{"compound": "rhombohedral NaBa2TlI6", "space_group": "No. 146", "method": "PET-MAD-S 1.6 (machine-learned potential)", "volume [Å3/atom]": 48.7}
{"compound": "tetragonal Fe7Ga", "space_group": "No. 139", "system": "(110) plane strained biaxially by +3%, remaining dimensions unchanged", "method": "r²SCAN+rVV10", "net spin moment [μ_B/atom]": 2.30}
{"compound": "tetragonal CaTiPt2Sn", "space_group": "No. 119", "method": "PET-OMat-S (machine-learned potential)", "volume [Å3/atom]": 21.1}
{"compound": "CdPb3Sn2Te6", "space_group": "Pm", "system": "at 3 GPa", "method": "PET-OMat-S (machine-learned potential)", "remark": "without LO-TO splitting", "highest-frequency Γ mode without LO–TO splitting [cm⁻¹]": 133}
{"compound": "tetragonal CaMg2NAs", "space_group": "No. 123", "method": "r²SCAN", "volume [Å3/atom]": 17.1}
{"compound": "orthorhombic CaPd2AsP3", "space_group": "No. 44", "method": "BEEF-vdW", "softest optical mode frequency at q = 0 (negative if unstable) [cm⁻¹]": 35.96}
{"compound": "cubic Mn2CoGa", "space_group": "No. 216", "method": "GGA-PBEsol", "remark": "doubtful", "density of electronic states g(E) within roughly 0.2 eV on either side of the Fermi level [states/eV per atom]": 0.296, "avg. Fermi velocity vF [10⁵ m/s]": 1.747, "spin polarisation near the Fermi level [%]": 78.91, "largest atomic spin magnetic moment [Bohr magnetons]": 2.585}
{"compound": "NiSi2", "space_group": "Fm-3m", "system": "+6.75% shear strain between [110] and [001]", "method": "r²SCAN", "softest optical mode frequency at q = 0 (negative if unstable) [cm⁻¹]": 288.8}
{"compound": "rhombohedral NbMoCuAl3", "space_group": "No. 160", "method": "HSE", "heat of formation [eV per atom]": -0.35}
{"compound": "TaMoCN", "space_group": "P-3m1", "method": "GAM", "heat of formation [eV per atom]": 0.16}
{"compound": "ZnIn2TiO6", "space_group": "R3", "system": "-3% uniaxial strain along [0001]", "method": "r²SCANh", "calculated direct band gap [eV]": 4.015}
{"compound": "VW2MoSi8", "space_group": "Cmmm", "method": "r²SCAN", "electron-phonon resistivity at 300 K [μΩ-cm]": 25.0}